Within r²SCAN, C at the metal/ceramic-type coincidence boundary joining Cu(111) to the Si-terminated (111) face of 3C-SiC (one solute per 0.72 nm² of interface, lattice-matched at 13:9 surface cells with a 13.9° twist, mismatch strain of -1.4% and -1.4% taken up by SiC) (remark: not checked against measurements; an idealized interface, with no sites tried inside the SiC; the conductor would break within itself first; includes a transfer of charge that parted faces wouldn't have) is found to have a free-surface segregation energy from an interstitial site in bulk Cu (negative if bound) (solute on the SiC fracture surface) of -2.41 eV.